Calculated properties

We ran r2SCAN ΔSCF on HSE06 geometries on a Si atom (bonded to 1 H at 1.51 Å and 3 Si at 2.35 Å; bonded to the added H; 5.0 Å into the Si from the interface) at a Si vacancy with added 3 H (charge -1; 3.3 Å into the Si from the interface) in a stack of atomistic model 3 of SiO2 on the (001) surface of silicon (remark: atoms' shifts narrowly missed their lab check; one small model of the interface; the frozen core made Si's shifts 12% too large in test molecules) and found that its core-level Si 2p binding-energy shift (relative to the same atom without the defect) is -0.54 eV.

When the Be_Sb defect in stibnite Sb2S3 (space group Pnma, no. 62) (at the 4c position, 6 × S at ⟨d⟩ = 2.84 Å) is calculated with r2SCAN+rVV10 with HSE06 band edges (remark: this method missed its lab check), the highest stable charge is 1 e and the lowest stable charge is -1 e.

We ran DD-PBE0 on HSE06 geometries on the Ni_Si defect in zinc-blende Si0.5Ge0.5 (an ordered alloy, charge -2, spin 1, about C3v symmetry, nucleus: Ge with 4 Si at 2.40 to 2.41 Å, 6.05 Å from the atom with the most spin, mean of 6 alike) and found that its net spin on the atom (in its Voronoi cell) is 0.023 electrons.

We ran binary-encounter-Bethe (BEB) theory on G0W0 levels//ωB97X-D3(BJ) on gaseous SiCl2(OH)2 (name: dichlorodihydroxysilane) (remark: not checked against measurements) and found that its total electron-impact ionization cross section at 100 eV is 12.5 Å², its total electron-impact ionization cross section at 200 eV is 10.1 Å², its total electron-impact ionization cross section at 500 eV is 5.98 Å² and its total electron-impact ionization cross section at 1000 eV is 3.63 Å².

We ran rev-vdW-DF2//r2SCAN+rVV10 on the reaction GaMe3 → GaMe2* + Me* (dissociative adsorption) on bare, siloxane-bridged (0001) surface of α-quartz SiO2 (cell area 1.44 nm²) (remark: r2SCAN+rVV10 missed its lab check on barriers; may be largely strain) and found that its activation barrier (from the adsorbed state) is 2.85 eV, its transition-state energy (relative to the separated reactants) is 2.41 eV and its overall barrier (largest rise from any state to a later one) is 2.85 eV.

When Ga on Si's site next to Ga on Si's site in 4H-SiC (space group P63mc) (in its lowest form at each charge) is calculated with r2SCAN (remark: the spin is unsure; not checked against measurements), the relaxation volume (charge 0) is 8.2 Å³, the slope of the formation energy with tensile biaxial strain in the (001) plane (charge 0) is -137 meV/%, the slope of the formation energy with tensile strain under uniaxial stress along [100] (charge 0, minimum over orientations) is -110 meV/% and the slope of the formation energy with tensile strain under uniaxial stress along [100] (charge 0, maximum over orientations) is 56 meV/%.

We ran HISS on the Cl_C defect in cubic diamond (C) (overall spin moment 1 μB when the defect charge is +2, 2 μB when it is +1) (remark: the spin is unsure; such values missed their lab check) and found that its vertical emission energy if radiative (electron capture at charge +2) is 3.63 eV, its vertical photoionization energy (electron release from charge +1) is 5.18 eV, its vertical emission energy if radiative (hole capture at charge +1) is 0.84 eV and its vertical photoionization energy (hole release from charge +2) is 2.39 eV.

We ran HISS on H_i–C_O in bixbyite In2O3 (overall spin moment 1 μB when the defect charge is 0, 0 μB when it is -1) (remark: one charge is never the lowest (negative U); such values missed their lab check) and found that its relaxation energy (charge 0, from the geometry of charge -1) is 1.00 eV, its Huang Rhys factor (charge 0, from the geometry of charge -1) is 26, its effective phonon energy (charge 0, along the 0/-1 configuration coordinate) is 34 meV, its relaxation energy (charge -1, from the geometry of charge 0) is 1.19 eV, its Huang Rhys factor (charge -1, from the geometry of charge 0) is 27 and its effective phonon energy (charge -1, along the 0/-1 configuration coordinate) is 40 meV.

When Se-site-doped 2H-WSe2 (P63/mmc) with an atomic ratio Sb/(Se + Sb) of 1% (3.2×10²⁰ cm⁻³) (non-SOC calculation, bulk layered phase, ordered array of charge-neutral dopants, undoped lattice constants from r2SCAN+rVV10) is calculated with r2SCAN on r2SCAN+rVV10 geometries (remark: not checked against measurements), the band velocity relative to the undoped band's (corrected for the array's band folding, at the Fermi surface) is 0.93, the spectral weight kept by the unfolded band (at the Fermi surface) is 88 %, the share of the band on Sb (at the Fermi surface) is 3.6 % and the share of the band on the replaced atom before doping (at the Fermi surface) is 0.3 %.

When lanthanum-doped ZrO2 in the polar Pca2_1 phase, La on 6.25% of cation sites with compensating V_O on 1.56% of O sites (+2% biaxial strain relative to the polar phase's (111) plane, lowest-energy orientation for this phase, one Zr30La2O63 SQS cell) is calculated with HSE06 on r2SCAN+rVV10 geometries (remark: not checked against measurements), the energy relative to the polar Pca21 film is 0.0 meV per formula unit.

When vacancy-mediated Ir diffusion in RuSi (space group Pm-3m, no. 221) (occupying the Ru lattice site, associated with a missing Ru atom) is calculated with r2SCAN (remark: not checked against measurements; an upper bound; activation energies built on it missed their lab check), the migration barrier (in all three dimensions) is 4.16 eV and the top of the highest hop in which the guest moves (above the lowest guest-vacancy pair) is 3.93 eV.

We ran HSE06 on r2SCAN geometries on interstitial Ni at the Ga core of the Lomer edge dislocation in GaAs (space group F-43m) (Burgers vector 1/2⟨110⟩, line along ⟨110⟩, glide plane (001), core structure: 5/7 ring, one defect per 16.0 Å of line) (remark: the same calculation in r2SCAN missed its lab check in Si; may be much too strong, as the cell's other dislocations add to the shear; includes the potential of a charged line, which depends on the cell; the crystal between the cell's cores is strongly sheared) and found that its binding energy to the dislocation (positive if they attract, Fermi level 47% of the way up the gap, charge +1 at the core and 0 in the bulk) is 0.66 eV and its binding energy to the dislocation (positive if they attract, charge +1) is 0.70 eV.